[ωB97X-D3(BJ)] gaseous Ru(allyl)I(CO)2, name: (allyl)dicarbonyliodoruthenium: smallest C-Ru-allyl angle = 100 degrees, largest C-Ru-allyl angle = 136 degrees, I-Ru-allyl angle = 126 degrees